First-principles data

According to PBEsol, Ir₂PtNiSi₄ in Pm, #6 has a V/N of 13.8 Å³ per atom. According to PBE+D3(BJ), a sheet of Bi2TeSe2 in C2/m (2 layers) has a cleavage energy Ecl of 0.42 J/m2. According to r²SCANh, aluminum incorporated on the carbon sublattice (site 2 of 2) in GeC₃O₈ in C2, #5 (1/6 substitution) has a calculated largest gap near EF of 5.030 eV, a calculated occupied-unoccupied gap of 0.921 eV, a total magnetization of the cell of 1 μ_B and a maximum local spin moment of 0.350 μ_B. At the r²SCAN+rVV10 level, a sheet of graphite (C) in P63/mmc (4 layers) shows a cleavage energy Ecl of 0.42 J/m2. At the PBEsol level, CaMg5W2O12 in P-1 shows a V/N of 10.9 Å³ per atom. At the r²SCAN level, the (010) surface of Ga3AlPAs3 in Cm (6.0 Å film) shows a specific surface energy of 0.84 J/m2. According to PBE, Au₃NbSe₄ in P4̄3m, #215 has a ΔEf of -0.36 eV atom⁻¹. According to PET-OMat-S (machine-learned potential), As substituting for Se (site 2 of 2) in CdZn4S3Se2 in Cm (1 in 6) has an energy of substitution of 1.86 eV.